DFT results

single molybdenum adatom on Cu(100) whose surface layer is a quarter Pb by r²SCAN+rVV10 (remark: not checked against measurements; a lower route may have been missed; the adatom is metastable, as it's lower once it enters or rearranges the surface; it may sink or react before it hops; functionals disagree on its spin; the added element's arrangement is assumed) => adatom migration barrier for hopping in the most favourable direction 0.374 eV, E_exch, barrier for swapping with a top-layer atom 0.435 eV
a single Mo adatom on Ru(0001) with Ag in a quarter of its top layer by PBEsol (remark: not checked against measurements; the added element's arrangement is assumed) => adatom migration barrier for hopping in the most favourable direction 2.204 eV, E_exch, barrier for swapping with a top-layer atom 2.227 eV
single copper adatom on Ta(110) whose surface layer is a quarter Pd by PBEsol (remark: not checked against measurements; the added element's arrangement is assumed) => adatom migration barrier for hopping in the most favourable direction 0.425 eV
single ruthenium adatom on Mo(110) whose surface layer is a quarter Ti by r²SCAN+rVV10 (remark: not checked against measurements; the added element's arrangement is assumed) => adatom migration barrier for hopping in the most favourable direction 0.809 eV
lone C ad-atom on W(100) by RPBE (remark: the same calculation in r2SCAN+rVV10 missed its lab check on barriers) => adatom migration barrier for hopping in the most favourable direction 1.690 eV, activation energy for adatom hopping in the second easiest direction 1.701 eV